- CrGeO3 in No. 51, spins ferromagnetic: DFT-LDA density of states within about 0.2 eV of the Fermi level 0.279 states/eV per atom, spin polarisation near the Fermi level 71.24 %, largest spin moment on one atom 3.032 μB